Mg8In2Sb [C2/m, #12] was studied in r²SCAN, where its volume-normalised absorption cross-section of a small spherical particle in water over 400–700 nm equals 8.2 μm²/μm³ and its volume-normalised absorption cross-section of a small spherical particle in water over 700–1350 nm equals 2.2 μm²/μm³. Sr2Ag [C2/m] was studied in r²SCAN, where its Sr-4d N(EF) per eV per Sr atom equals 0.77 and its Ag-4d N(EF) per eV per Ag atom equals 0.025.